Cl-covered Si(001)-2×1, reaction Ge (second layer) + Si (top layer) → Ge (top layer) + Si (second layer) (direct exchange between the top two layers; the two bonded atoms swap places directly, with no adatom or vacancy to help), 2.36 nm² cell by rev-vdW-DF2//r2SCAN+rVV10 (remark: not checked against measurements) → energy barrier 3.21 eV, reverse reaction barrier 2.90 eV
Si3N4 (amorphous, 4.3 F and 4.3 NH per nm² of surface), reaction N-H* + RuO4 → N-RuO3(OH)*, 1.16 nm² cell by HSE06-D3(BJ)//r2SCAN+rVV10 (remark: r2SCAN+rVV10 missed its lab check on barriers; a lower path may exist; its edge-sharing tetrahedra may be unusually reactive; one patch of a glass that a learned potential made; the slab has a lower form) → activation energy from the adsorbed state 2.08 eV, energy of the transition state with respect to the separated reactants 1.46 eV
methyl-functionalized amorphous SiO2 (model of SiOCH) with 2.8 Si-CH3/nm² and 1.4 OH/nm², reaction O-H* + Ru(PhEt)(Et-chd) → O-Ru(Et-chd)(PhEt·H)* (Ru(PhEt)(Et-chd) = (1-ethyl-1,4-cyclohexadiene)(ethylbenzene)ruthenium), 1.45 nm² cell by optB88-vdW//r2SCAN+rVV10 (remark: r2SCAN+rVV10 missed its lab check on barriers; a lower path may exist; one patch of a glass that a learned potential made; the slab may have a lower form) → activation energy from the adsorbed state 1.33 eV, energy of the transition state with respect to the separated reactants 0.19 eV
H-terminated Si(100)-(2×1) with one H per dimer atom, reaction Si-H* + SiHCl3 → Si-Cl* + SiH2Cl2 (ligand's swap with surface hydrogen), 1.18 nm² cell by HSE06-D3(BJ)//r2SCAN+rVV10 with a ωB97M-V cluster correction (remark: not checked against measurements) → energy barrier relative to the adsorbed reactants 1.74 eV, barrier height measured from the separated reactants 1.31 eV, back-reaction barrier from the surface-bound products 1.67 eV, overall ΔE‡ including the desorption step (greatest rise from any state to any that follows it) 1.74 eV
bare monoclinic HfO2(001), etch step *HfF2 + HF(g) → *HfF2-F + H (on 1 O) (HF splitting its H-F bond; once the site has reacted with 2 HF), 1.06 nm² cell by HSE06-D3(BJ)//r2SCAN+rVV10 (remark: not checked against measurements; a barrierless path may exist; a higher saddle may lie on the way; a lower path may exist; the saddle covers only a later part of the step; the saddle may be that of another motion; the surface is metastable, as it has a lower form) → activation barrier relative to the adsorbed state 0.40 eV, ETS − E_separated reactants -0.07 eV
otherwise H-terminated Ge(001)-2×1 with −3.0% in-plane strain, reaction B2H6(g) → BH3* + BH3(g) (dissociative adsorption) at the two atoms of one dimer (bare Ge and bare Ge), 2.41 nm² cell by r2SCAN+rVV10 (remark: this method missed its lab check on barriers; a lower path may exist; no saddle was found) → activation barrier relative to the adsorbed state 1.41 eV, Ea,overall incl. desorption (largest energy increase from any state to a later one) 1.41 eV
bare (110) face of tungsten, reaction pyrrole → NC4H4* + H* (by N-H scission), 1.13 nm² cell by optB88-vdW//r2SCAN+rVV10 (remark: r2SCAN+rVV10 missed its lab check on barriers) → activation energy from the adsorbed state 1.13 eV, energy of the transition state with respect to the separated reactants -1.06 eV
H-terminated Si(001)-(2×1) with a single C atom as the dimer partner of the first atom, reaction H* + H* → H2(g) (recombinative desorption) at neighbouring atoms of two dimers in one row (Si-H and Si-H), 2.36 nm² cell by r2SCAN+rVV10 (remark: this method missed its lab check on barriers) → energy barrier 2.40 eV, reverse barrier height with respect to the products in their adsorbed state 0.05 eV, Ea,overall incl. desorption (largest energy increase from any state to a later one) 2.40 eV
bare (111) face of copper, reaction Ru(EtCp)(dmpd) → Ru(dmpd)* + EtCp* (Ru(EtCp)(dmpd) = (2,4-dimethylpentadienyl)(ethylcyclopentadienyl)ruthenium), 0.88 nm² cell by rev-vdW-DF2//r2SCAN+rVV10 (remark: r2SCAN+rVV10 missed its lab check on barriers; crowded by its periodic images; the saddle covers only part of the step) → activation energy from the adsorbed state 1.41 eV, energy of the transition state with respect to the separated reactants 0.50 eV
amorphous Al2O3 with 7.2 OH per 100 Å² of surface, reaction tBuCOOH → O2CtBu* + H* (by O-H scission; tBuCOOH = pivalic acid), 1.11 nm² cell by ωB97M-V//r2SCAN+rVV10 (remark: r2SCAN+rVV10 missed its lab check on barriers; includes a surface proton's move; one patch of a glass that a learned potential made; the slab has a lower form) → activation energy from the adsorbed state 0.37 eV
amorphous InGaZnO4 with 6.9×10¹⁴ OH/cm², reaction O-MoO2Cl* + H2O → O-MoO2(OH)* + HCl (co-reactant's ligand exchange; following O-H* + MoO2Cl2 → O-MoO2Cl* + HCl; the grafted Mo is bonded to one O and one OH of the surface), 1.16 nm² cell by rev-vdW-DF2//r2SCAN+rVV10 (remark: r2SCAN+rVV10 missed its lab check on barriers; a higher saddle may lie on the way; no saddle was found; one patch of a glass that a learned potential made; the barrier may be largely the molecule's release from another site) → activation barrier relative to the adsorbed state 1.29 eV
Ag(111) with a terrace Cl density of 0.9 per nm², etch step *AgCl + *Cl → AgCl2(g) (the Ag is an adatom, and takes Cl from the terrace), 1.15 nm² cell by rev-vdW-DF2//r2SCAN+rVV10 (remark: not checked against measurements; the saddle may be that of another motion) → reaction barrier 0.07 eV, energy barrier of the back reaction from the adsorbed products 0.05 eV
bare TiN(100), reaction Ru(EtCp)(dmpd) → Ru(dmpd)* + EtCp* (Ru(EtCp)(dmpd) = (2,4-dimethylpentadienyl)(ethylcyclopentadienyl)ruthenium), 1.16 nm² cell by optB88-vdW//r2SCAN+rVV10 (remark: r2SCAN+rVV10 missed its lab check on barriers; a higher saddle may lie on the way; a lower path may exist; crowded by its periodic images) → activation energy from the adsorbed state 1.38 eV, energy of the transition state with respect to the separated reactants 0.19 eV
Ru(0001) surface, no adsorbates or surface termination groups, reaction Cl* + H* → HCl (ligand's removal by adsorbed hydrogen; following HCl → Cl* + H*), 1.01 nm² cell by RPBE//r2SCAN+rVV10 (remark: not checked against measurements) → energy barrier 1.79 eV, reverse barrier height with respect to the products in their adsorbed state 0.01 eV, Ea,overall incl. desorption (largest energy increase from any state to a later one) 1.79 eV
H-free amorphous silicon oxycarbide with 9 at.% C (Si42C10O64 model), reaction Si-O + H2O → Si-OH + H-O of one molecule with one Si-O bond, at one 1.67 Å bond picked for a low transition state, with the attacked Si bonded to 4 O, and the leaving O to 2 Si at an angle of 133° to the bond by PBE0-D3(BJ) on r2SCAN+rVV10 geometries (remark: barely checked against measurements; the glass is a bond-switching model; other bonds change too; probably about 0.2 eV too low, to judge by coupled cluster on molecules; includes the molecule's move from another atom, where it may react more easily) → Ea (from the molecule's lowest state next to the bond) 0.63 eV